formula; symmetry; functional; electron effective mass m* [m_0]
tetragonal As₄BeGe₂Mg; I-4; GGA-PBEsol; 0.19